Calculated properties

formula, symmetry, method, result
ULiNaBr6, P-31c, r2SCAN+U, electron density of states mass 17 m_e; effective density of conduction states at 300 K 1.8e+21 per cm³; distance to the next conduction band of its spin 0.00 eV; distance to the conduction bottom of the other spin 1.00 eV; hole mass 11 m_e; hole density of states mass 11 m_e
TcTlCsBr6, C2, r2SCAN+rVV10, electron density of states mass 12 m_e; effective density of conduction states at 300 K 1e+21 per cm³; distance to the next conduction band of its spin 0.01 eV; hole mass 14 m_e; hole density of states mass 11 m_e; effective density of valence states at 300 K 9.1e+20 per cm³